{"formula": "Fe5CoPt4", "sg": "Pmmm", "xc": "OFR2", "remark": "doubtful: it includes the strain energy of another functional's geometry", "ΔE_f [eV/atom]": -0.16}
{"formula": "AlInGa6Te6Se2", "sg": "Cm", "xc": "r2SCAN+D3(BJ)", "remark": "doubtful: it includes the strain energy of another functional's geometry", "ΔE_f [eV/atom]": -0.49}
{"formula": "SiAsS", "sg": "P-1", "xc": "MACE-MPA-0+D3(BJ) (machine-learned potential)", "ΔE_f [eV/atom]": -0.30}
{"formula": "Sc3PtZn3Si2", "sg": "P-62m", "xc": "HSE06", "remark": "doubtful: it includes the strain energy of another functional's geometry", "ΔE_f [eV/atom]": -0.84}
{"formula": "Cd5ZnS4Se2", "sg": "Pmm2", "xc": "vdW-DF", "ΔE_f [eV/atom]": -0.82}
{"formula": "BaCaZn", "sg": "C2/m", "xc": "PET-MAD-S 1.6 (machine-learned potential)", "ΔE_f [eV/atom]": -0.12}
{"formula": "W3P2N", "sg": "R32", "xc": "RPA@r2SCAN", "remark": "doubtful: it includes the strain energy of another functional's geometry", "ΔE_f [eV/atom]": -0.06}
{"formula": "corundum-type In2O3", "sg": "R-3c", "xc": "PBEsol", "ΔE_f [eV/atom]": -1.62, "measured": "formation enthalpy = -925.92 kJ/mol (α, 298 K)"}
{"formula": "KNaGe2As2", "sg": "P3m1", "xc": "PBEsol", "ΔE_f [eV/atom]": -0.29}
{"formula": "BeHg3Te3S", "sg": "Pm", "xc": "r²SCAN", "ΔE_f [eV/atom]": -0.22}
{"formula": "Hf3Co2Au3", "sg": "P-62m", "xc": "HSE06", "remark": "doubtful: it includes the strain energy of another functional's geometry", "ΔE_f [eV/atom]": -0.38}
{"formula": "RhPoAt", "sg": "C2/m", "case": "sheet, 1 layer", "xc": "rev-vdW-DF2", "remark": "doubtful: it includes the strain energy of another functional's geometry", "ΔE_f [eV/atom]": -0.04}